Simulation summary

We ran DFT (r2SCAN) on alpha-PbO2-type GeO2 (Pbcn, no. 60) and found that its maximum eigenvalue of the hole effective-mass tensor is 12.69 mₑ, its energy separation between the highest and second-highest valence bands at the VBM k-point is 0.15 eV, its minimum interband spacing to the next-higher band over near-edge electron states is 3.84 eV and its minimum splitting between the top two valence bands near the VBM is 0.02 eV. We ran DFT (PBE) on tetragonal LiYO2 (I41/amd) and found that its maximum eigenvalue of the hole effective-mass tensor is 36.92 mₑ, its hole DOS mass is 6.20 mₑ, its energy separation between the highest and second-highest valence bands at the VBM k-point is 0.00 eV and its minimum splitting between the top two valence bands near the VBM is 0.00 eV. When Ba2Mn2OSe2F2 (I4/mmm) is calculated with DFT (r2SCAN) (remark: or more), the maximum eigenvalue of the hole effective-mass tensor is 50 mₑ. When CaN2Ti (P4/nmm, no. 129) is calculated with a calculation of effective masses (r²SCAN on HSE06's structure, without spin-orbit coupling), the maximum eigenvalue of the hole effective-mass tensor is 1.77 mₑ, the energy separation between the highest and second-highest valence bands at the VBM k-point is 0.00 eV, the minimum interband spacing to the next-higher band over near-edge electron states is 1.67 eV, the minimum splitting between the top two valence bands near the VBM is 0.00 eV and the mean m* of the heavier charge carrier (r²SCAN) is 0.59 mₑ. We ran r²SCAN+rVV10 on CrSCl (I41md) and found that its maximum eigenvalue of the hole effective-mass tensor is 9.92 mₑ, its energy separation between the highest and second-highest valence bands at the VBM k-point is 0.12 eV, its minimum interband spacing to the next-higher band over near-edge electron states is 0.00 eV and its minimum splitting between the top two valence bands near the VBM is 0.00 eV. We ran DFT (r2SCAN) on Li4O6TeZn (C2, no. 5) and found that its maximum eigenvalue of the hole effective-mass tensor is 16.62 mₑ, its energy separation between the highest and second-highest valence bands at the VBM k-point is 0.30 eV, its minimum interband spacing to the next-higher band over near-edge electron states is 3.34 eV, its minimum splitting between the top two valence bands near the VBM is 0.06 eV, its energy of the lowest opposite-spin conduction state above the conduction band minimum is 0.00 eV and its energy separation between the VBM and the opposite-spin valence band edge is 0.00 eV. When CaGeN2 (I-42d, no. 122) is calculated with DFT (r2SCAN), the maximum eigenvalue of the hole effective-mass tensor is 1.98 mₑ, the energy separation between the highest and second-highest valence bands at the VBM k-point is 0.71 eV, the minimum interband spacing to the next-higher band over near-edge electron states is 1.14 eV and the minimum splitting between the top two valence bands near the VBM is 0.61 eV. We ran r²SCAN+rVV10 on Cl3CsHg (I4/mcm, no. 140) and found that its maximum eigenvalue of the hole effective-mass tensor is 0.91 mₑ, its energy separation between the highest and second-highest valence bands at the VBM k-point is 1.27 eV, its minimum interband spacing to the next-higher band over near-edge electron states is 4.23 eV, its minimum splitting between the top two valence bands near the VBM is 0.99 eV, its max(me*, mh*) over all directions is 0.91 mₑ and its larger of the electron and hole density-of-states effective masses is 0.86 mₑ. We ran r²SCAN+rVV10 on In2SeS (Pmma) and found that its maximum eigenvalue of the hole effective-mass tensor is 0.81 mₑ, its energy separation between the highest and second-highest valence bands at the VBM k-point is 0.27 eV, its minimum interband spacing to the next-higher band over near-edge electron states is 0.66 eV, its minimum splitting between the top two valence bands near the VBM is 0.04 eV, its average effective mass of the heavier carrier is 0.33 mₑ and its contrast between the preferred directions of electrons and holes is 23.7. When Ca2CdO6W (P2_1/c, no. 14) is calculated with DFT (r2SCAN), the maximum eigenvalue of the hole effective-mass tensor is 7.38 mₑ, the energy separation between the highest and second-highest valence bands at the VBM k-point is 0.19 eV, the minimum interband spacing to the next-higher band over near-edge electron states is 0.31 eV, the minimum splitting between the top two valence bands near the VBM is 0.00 eV, the energy of the lowest opposite-spin conduction state above the conduction band minimum is 0.00 eV and the energy separation between the VBM and the opposite-spin valence band edge is 0.00 eV. We ran DFT (r2SCAN) on Br3InPb (R-3, no. 148) and found that its maximum eigenvalue of the hole effective-mass tensor is 1.66 mₑ, its hole DOS mass is 1.40 mₑ, its energy separation between the highest and second-highest valence bands at the VBM k-point is 0.40 eV, its minimum splitting between the top two valence bands near the VBM is 0.21 eV, its heavier-to-lighter carrier mean effective mass ratio is 1.26 and its average effective mass of the heavier carrier is 1.21 mₑ. We ran r²SCAN+rVV10 on GeInTe3 (R-3, no. 148) and found that its maximum eigenvalue of the hole effective-mass tensor is 1.01 mₑ, its energy separation between the highest and second-highest valence bands at the VBM k-point is 0.43 eV, its minimum interband spacing to the next-higher band over near-edge electron states is 0.38 eV, its minimum splitting between the top two valence bands near the VBM is 0.00 eV and its hole effective mass averaged in the layer plane is 0.41 mₑ.